Simulation summary

At the r2SCAN meta-GGA level, SrCu2ZnO4 (I4mm) shows a ρ<sub>calc</sub> of 5.50 g/cc, a signed distance to the hull of all other phases (positive above) of 203 meV per atom and a crystal binding energy relative to isolated atoms of 4.17 eV atom⁻¹.

According to r2SCAN meta-GGA, RaPt (Fm-3m) has a ρ<sub>calc</sub> of 10.00 g/cc, a signed distance to the hull of all other phases (positive above) of 127 meV per atom, a crystal binding energy relative to isolated atoms of 4.21 eV atom⁻¹ and a DOS at E<sub>F</sub> of 0.00 per eV per atom.

At the DFT (PBE) level, triclinic Tl<sub>2</sub>SiS<sub>3</sub> (P-1) shows a ρ<sub>calc</sub> of 5.05 g/cc, a signed distance to the hull of all other phases (positive above) of -27 meV per atom and a crystal binding energy relative to isolated atoms of 3.56 eV atom⁻¹. As measured, it has a density of 5.62 g/cm³ (triclinic, experimental density).

At the vdW-DF-cx level, TlAu3Se2 (P-3m1) shows a ρ<sub>calc</sub> of 10.33 g/cc and a signed distance to the hull of all other phases (positive above) of 92 meV per atom.

At the r²SCAN+U level, monoclinic Co<sub>3</sub>BO<sub>6</sub> (P2<sub>1</sub>) (no spin) shows a ρ<sub>calc</sub> of 5.76 g/cc.

At the r2SCAN meta-GGA level, tetragonal AlLaSi (I-4m2) shows a ρ<sub>calc</sub> of 4.66 g/cc, a signed distance to the hull of all other phases (positive above) of 35 meV per atom, a crystal binding energy relative to isolated atoms of 4.77 eV atom⁻¹ and a DOS at E<sub>F</sub> of 0.17 per eV per atom.

At the HSE06 hybrid DFT level, rhombohedral ZrSrAs<sub>2</sub> (R-3m) shows a ρ<sub>calc</sub> of 5.50 g/cc and a signed distance to the hull of all other phases (positive above) of -45 meV per atom.

At the r²SCAN+U+rVV10 level, orthorhombic MnYO<sub>3</sub> (Pnma) shows a ρ<sub>calc</sub> of 5.65 g/cc and a signed distance to the hull of all other phases (positive above) of -48 meV per atom. When MnYO3 (hexagonal, P63cm) is measured, the density is 5.14 g/cm³ (single crystal).

According to r²SCAN+rVV10, orthorhombic PbCsCl<sub>3</sub> (Cmcm) has a ρ<sub>calc</sub> of 4.52 g/cc, a signed distance to the hull of all other phases (positive above) of 13 meV per atom and a crystal binding energy relative to isolated atoms of 3.39 eV atom⁻¹. Experiment gives PbCsCl3 (cubic perovskite, Pm-3m) a density of 4.168 g/cm³ (323 K, X-ray).

According to r2SCAN meta-GGA, orthorhombic TiLaN<sub>2</sub> (Pmmn) has a ρ<sub>calc</sub> of 6.37 g/cc, a signed distance to the hull of all other phases (positive above) of 16 meV per atom, a crystal binding energy relative to isolated atoms of 6.26 eV atom⁻¹ and a DOS at E<sub>F</sub> of 0.39 per eV per atom.

At the r²SCAN+U level, cubic Co<sub>2</sub>KF<sub>6</sub> (F-43m) shows a ρ<sub>calc</sub> of 3.67 g/cc and a signed distance to the hull of all other phases (positive above) of 29 meV per atom.

At the r2SCAN meta-GGA level, cubic Tl<sub>2</sub>BePd<sub>6</sub> (Fm-3m) shows a ρ<sub>calc</sub> of 12.27 g/cc and a signed distance to the hull of all other phases (positive above) of 35 meV per atom.

According to r2SCAN meta-GGA, hexagonal Bi<sub>2</sub>Rh<sub>3</sub>K (P6/mmm) has a ρ<sub>calc</sub> of 9.62 g/cc, a signed distance to the hull of all other phases (positive above) of 194 meV per atom, a crystal binding energy relative to isolated atoms of 3.68 eV atom⁻¹ and a DOS at E<sub>F</sub> of 0.28 per eV per atom.

According to r²SCAN+rVV10, triclinic ClO<sub>2</sub>F (P1) has a ρ<sub>calc</sub> of 2.23 g/cc, a signed distance to the hull of all other phases (positive above) of 12 meV per atom and a crystal binding energy relative to isolated atoms of 2.27 eV atom⁻¹.

At the r2SCAN meta-GGA level, LiCoCuSi (F-43m) shows a ρ<sub>calc</sub> of 5.96 g/cc, a crystal binding energy relative to isolated atoms of 3.93 eV atom⁻¹ and a DOS at E<sub>F</sub> of 0.327 per eV per atom.

At the r²SCAN+rVV10 level, rhombohedral LaRbSe<sub>2</sub> (R-3m) shows a ρ<sub>calc</sub> of 4.72 g/cc, a signed distance to the hull of all other phases (positive above) of -142 meV per atom and a crystal binding energy relative to isolated atoms of 4.70 eV atom⁻¹.